| Compound | Space group | System | Method | Formation enthalpy [eV per atom] |
|---|---|---|---|---|
| Sn₄CuPd₃Sr₂ | P4̄m2 | - | DFT-r2SCAN | -0.64 |
| MnLa₂BaS₅ | I4/mcm | - | DFT-r2SCAN | -2.22 |
| ScInGe₂O₇ | C2/m | random solid solution | DFT-r2SCAN | -2.30 |
| CaNi₁.₃Zn₃.₇ | P6/mmm | random solid solution | DFT-r2SCAN | -0.26 |